Calculated properties

Crystal; System; Theory; Remark; Core-level Cl 2p3/2 binding-energy shift (relative to Cl bonded to H in gaseous HCl) [eV]
clean (100) surface of silicon with p(2×2) ordering of buckled dimers; "Cl atom (in Cl3W; bonded to W) of reacted WCl5 (split into Cl3W (on Si) and 2 × Cl (on Si)), surface coverage 0.85 nm⁻²"; PBEsol ΔSCF on r2SCAN+rVV10 geometries; "not checked against measurements; other products may be lower; less sure, as electrons probably drifted into a level that the hole pulls down"; -3.55